Computed values

- a single Hf adatom at a close-packed step of Ta(110): GGA-PBEsol dNN(Ta) at the step foot 2.73 Å, Bader partial charge at the base of the step 0.42 e, Hirshfeld local magnetic moment magnitude at the bottom of the step 0.00 Bohr magnetons